Computed values

Si–O bond cleavage in Si(OSiH3)2Cl-OSiH3 (a cluster model of SiO2) by H3PO4 in aqueous solution, 3 additional explicit water molecules, 1 M etchant, associative mechanism
functional: LC-ωPBE-D3(BJ)/SMD//B3LYP-D4
remark: this method missed its lab check
Gibbs energy of the intermediate relative to the separated reactants (adduct, 25 °C): 39.0 kJ/mol

aqueous cleavage of the Ti-N bond of Ti(NH2)3-NHTi(NH2)3 (a cluster model of a nitrogen-rich nitride of Ti) by HF with H3O⁺, 3 extra explicit H2O, [preassociated etchant] = 1 M, via initial coordination of the entering group to the metal
functional: ωB97M-V/SMD//B3LYP-D4
remark: this method missed its lab check; includes the metal's uptake of water; the metal may hold too few waters; forms with a further bridge, which can be much lower, were left out
Gibbs energy of the intermediate relative to the separated reactants (with the bond whole and a new group other than water on the metal, 25 °C): -577.7 kJ/mol
Gibbs energy of the second transition state relative to the separated reactants (Ti-N breaks, 25 °C): -527.7 kJ/mol

the aqueous cleavage of the Si-O bond of Si(OSiH3)2(CH3)-OSiH3 (a cluster model of a low-k organosilicate) by H3PO4, 3 further explicit waters, etchant at 1 mol/L, associative path
functional: ωB97M-V/C-PCM//B3LYP-D4
remark: this method missed its lab check
Gibbs energy of the intermediate relative to the separated reactants (adduct, 25 °C): 75.5 kJ/mol

the aqueous cleavage of the Si-O bond of Si(CH3)2-O in the ring Si(CH3)2O(SiH2O)3 (a cluster model of a low-k organosilicate) by acid hydrolysis with H3O⁺, 3 further explicit waters, etchant at 1 mol/L, associative path
functional: r2SCAN-D4/SMD//B3LYP-D4
remark: this method missed its lab check; a structure keeps a stray imaginary mode; probably too high, as the hydronium must stay beside the bond
Gibbs energy of the intermediate relative to the separated reactants (adduct, 25 °C): 105.3 kJ/mol

Y–O bond cleavage in YCl2(H2O)-OY(OH)2(H2O) (a cluster model of Y2O3) by HF in aqueous solution, with 3 extra explicit water molecules and 1 M etchant, route where the new group first attaches to the metal
functional: LC-ωPBE-D3(BJ)/SMD//B3LYP-D4
remark: this method missed its lab check; includes the metal's uptake of water; the metal may hold too few waters; forms with a further bridge, which can be much lower, were left out
Gibbs energy of the intermediate relative to the separated reactants (with the bond whole and a new group other than water on the metal, 25 °C): -148.8 kJ/mol
Gibbs energy of the second transition state relative to the separated reactants (Y-O breaks, 25 °C): -99.0 kJ/mol
Gibbs energy of the product complex relative to the separated reactants (25 °C): -114.8 kJ/mol

Ge–O bond cleavage in Ge(OH)3-OH by F⁻ in aqueous solution, 3 additional explicit water molecules, 1 M etchant, associative mechanism
functional: LC-ωPBE-D3(BJ)/SMD//B3LYP-D4
remark: this method missed its lab check
Gibbs energy of the intermediate relative to the separated reactants (adduct, 25 °C): 19.9 kJ/mol
Gibbs energy of the second transition state relative to the separated reactants (Ge-O breaks and 2 H transfers, 25 °C): 78.4 kJ/mol
Gibbs energy of the product complex relative to the separated reactants (25 °C): 51.7 kJ/mol

oxidative attack of H2O2 together with HF on the Si–Si bond of the silicon model cluster SiH(SiH3)F-SiH3 in water, 3 additional explicit water molecules, 1 M preassociated etchant, stepwise oxidation
functional: PBE0-D3(BJ)/SMD//B3LYP-D4
remark: this method missed its lab check
Gibbs energy of the intermediate relative to the separated reactants (adduct, 25 °C): 42.6 kJ/mol
Gibbs energy of the second transition state relative to the separated reactants (2 Si-O bonds form, Si-Si breaks and O-O breaks, 25 °C): 73.8 kJ/mol
Gibbs energy of the product complex relative to the separated reactants (25 °C): -485.7 kJ/mol

the aqueous cleavage of the Ge-O bond of Ge(SiH3)3-OH (a cluster model of SiGe) by acid hydrolysis with H3O⁺, 3 further explicit waters, etchant at 1 mol/L, associative path
functional: ωB97M-V/SMD//B3LYP-D4
remark: this method missed its lab check; a structure keeps a stray imaginary mode
Gibbs energy of the intermediate relative to the separated reactants (adduct, 25 °C): 16.0 kJ/mol